At the PBEsol level, L12-ordered Cu₃Ag (under biaxial strain of +2% in the (001) plane) (remark: doubtful) shows a mean density of states in a window of roughly ±0.2 eV centred on E_F of 0.273 states/eV per atom.

According to r²SCAN, ZrMoN₂ (space group P6̄m2, hexagonal) (under biaxial strain of -0.5% in the (0001) plane) has a mean density of states in a window of roughly ±0.2 eV centred on E_F of 0.338 states/eV per atom, a Fermi-surface average of v_F of 4.715 10⁵ m/s, an energy relative to the unstrained structure of 1.246 meV atom⁻¹ and a mean in-plane stress σ_∥ (positive = tensile) of -2.994 GPa.

At the PBEsol level, MgZn (space group Fd3̄m, cubic) shows a mean density of states in a window of roughly ±0.2 eV centred on E_F of 0.336 states/eV per atom and a Fermi-surface average of v_F of 11.52 10⁵ m/s.

At the LDA level, FeNiP₂Cl₂ (space group Pm, monoclinic) (P = 6 GPa) shows a mean density of states in a window of roughly ±0.2 eV centred on E_F of 0.520 states/eV per atom.

At the LDA level, Co₂PtSi₆ (space group Immm, orthorhombic) shows a mean density of states in a window of roughly ±0.2 eV centred on E_F of 0.296 states/eV per atom.

At the TPSS level, Mn6Mg2CN (space group P4/mmm) shows a mean density of states in a window of roughly ±0.2 eV centred on E_F of 0.871 states/eV per atom, a spin polarization near the Fermi level of -39.20 % and a maximum site-projected spin moment of 2.256 μ_B.

At the PBE level, HfZr₄N₅ (space group C2/m, monoclinic) (applied [010]–[100] shear of +3%) shows a mean density of states in a window of roughly ±0.2 eV centred on E_F of 0.341 states/eV per atom, an energy relative to the unstrained structure of 6.623 meV atom⁻¹ and a tangential stress of 5.912 GPa.

At the PBE level, TaNbC (space group P3m1, trigonal) shows a mean density of states in a window of roughly ±0.2 eV centred on E_F of 0.289 states/eV per atom and a Fermi-surface average of v_F of 3.269 10⁵ m/s.

According to LAK, Cu₂TlSe₂ (space group I4/mmm, tetragonal) (uniaxial strain ∥ [100]: +3%) has a mean density of states in a window of roughly ±0.2 eV centred on E_F of 0.507 states/eV per atom.

According to r²SCAN, a sheet of Nb2CS2 (+3% uniaxial strain along a shortest lattice vector) has a mean density of states in a window of roughly ±0.2 eV centred on E_F of 0.287 states/eV per atom.

At the LDA level, CoNiGeSi (space group Pmm2, orthorhombic) (under biaxial strain of -3% in the (100) plane) (remark: doubtful: the average over energy may be far from the value at the Fermi level itself, and can even change the other way) shows a mean density of states in a window of roughly ±0.2 eV centred on E_F of 0.566 states/eV per atom.

At the PBE+D3 level, InTlSe₂ (space group I4/mcm, tetragonal) (under biaxial strain of +1.5% in the (001) plane) shows a mean density of states in a window of roughly ±0.2 eV centred on E_F of 0.248 states/eV per atom.